DFT results

When the etch step (*O)2Si(OH)2 + SF4(g) → (*O)2SiF(OH) + SF3(OH)(g) (SF4 replacing OH) on α-quartz SiO2(0001) with 9.7 geminal silanols per nm² (1.44 nm² cell) is calculated with r2SCAN+rVV10 (remark: not checked against measurements), the adsorption energy before reaction (negative if bound) is -0.33 eV, the reaction energy (from the separated reactants to the separated products) is -0.29 eV, the reaction energy (from the separated reactants to the separated products, at the best site found) is -0.39 eV, the reaction energy (from the separated reactants to the adsorbed products, before desorption) is -0.26 eV and the desorption energy of the gaseous product is -0.03 eV.
We ran HSE06 ΔSCF on r2SCAN geometries on a pair made of P on the N site and F in an interstitial position (P_N–Fᵢ) in wurtzite gallium mononitride (P6₃mc, hexagonal) (charge -1, atom: P with 4 Ga at 2.15 to 2.25 Å and 1 F at 2.37 Å, part of the defect) (remark: such values missed their lab check, which had only other elements) and found that its core-level P 2p binding-energy shift (relative to P on Ga's site at charge +2) is -6.89 eV.
We ran ωB97M-V//r2SCAN+rVV10 on the etch reaction InF3(s) + 2 Hacac(g) → InF(acac)2(g) + 2 HF(g) of InF₃(s) (R-3c) (remark: only r2SCAN+rVV10 has a lab check's verdict) and found that its overall reaction energy per atom removed is 2.08 eV.
When trichloro(cyclopentadienyl)hafnium adsorbed on a full inhibitor layer of acetylacetone (enol) (bound by Hacac + NH2* → C5H7O2* + NH3; 3.4 per nm²) on amorphous Si₃N₄ with surface densities of 4.3 NH₂ and 4.3 NH per nm² (1.16 nm² cell) is calculated with transition-state theory on r2SCAN+rVV10 (remark: not checked against measurements; one patch of a glass that a learned potential made; the slab has a lower form; with estimated vibrations), the Arrhenius activation energy of molecular desorption (250 °C) is 1.13 eV, the log10 of the prefactor of molecular desorption in s⁻¹ (250 °C) is 20.7, the log10 of the rate constant of molecular desorption in s⁻¹ (150 °C) is 7.2, the log10 of the rate constant of molecular desorption in s⁻¹ (250 °C) is 9.8 and the log10 of the rate constant of molecular desorption in s⁻¹ (350 °C) is 11.5.